DFT results

formula	space group	case	method	remark	calculated band gap [eV]
ordered Hf0.5Zr0.5VSe4	C2/m	-	rVV10	-	0.0
Ag2TlAsS4	I222	-	GGA-PBEsol	-	0.3
(001)-oriented LiInSi2O6 surface	C2/c	d_slab = 7.6 Å	GGA-PBEsol	-	1.6
(010)-oriented K2VCl3F surface	Immm	d_slab = 9.8 Å	HSE12s	not the ground state	3.7
(100)-oriented CaPtH4 surface	Immm	d_slab = 7.7 Å	HISS+SOC	-	2.9
Sc2Ni6Si	-	slab cut parallel to the (0001) plane, thickness t ≈ 11 Å (ordered-cell indices), Pd substitution at the outermost Ni sites	HSE	-	0.0
V2CdCl6	C2/m	ultrathin sheet, 2 monolayers	HISS	not the ground state	4.5
Cr2Mn	P-3m1	-	r²SCAN	-	0.0